First-principles data

At the hybrid DFT (HSE06) level, K₄ZrTe₄ in P4₂/nmc shows a computed smallest direct band-gap energy Eg,dir of 2.93 eV.
According to the study of adsorption in HSE06+D4 (starting from r²SCAN's structures), the (100) surface of Ag2NiF4 in P21/c has a ΔE_ads(H₂O) at the HSE06-D4 level of -0.70 eV.
According to DFT (r2SCAN), the (213̄0) facet of V₅Ge₃B in P6₃/mcm has a surface energy per unit area of 2.14 J/m2.
According to DFT (r2SCAN), Nb₇SbSi₈O₃₂ in I4̄2m has a bulk modulus B of 209 GPa.
According to r²SCAN+D4, molybdenum nitride trichloride in P1̄ has a bulk modulus B of 12 GPa.
According to DFT-LDA, D022 TaPd₃ in I4/mmm has a mean E_vac for a set of vacancies of 1.91 eV.
At the DFT (r2SCAN) level, the (1 0 0) facet of HfGa in Pbcm shows a surface energy per unit area of 1.92 J/m2.
According to DFT (r2SCAN), the (114) surface of WCr2 in I4/mmm has a work function φ of 3.95 eV.
At the r²SCAN+rVV10 level, ZnIrB₄C₁₆N₁₆ in C2/m shows a density of 2.12 g cm⁻³, an energy relative to competing phases of 598 meV per atom and a cohesion energy of 5.90 eV atom⁻¹.
According to RPBE, the (0 0 1) facet of Y₅Si₂B₈ in P4/mbm has an Ead of O using RPBE of -2.75 eV.
At the DFT (r2SCAN) level, LiMgPd₂Al₂ in P3̄m1 shows a bulk modulus B of 108 GPa.
According to r²SCAN+U, the (011̄2) facet of BaAg₂MnV₂O₈ in P3̄ has an energy of adsorption Ead of H bound to an anion of -0.05 eV.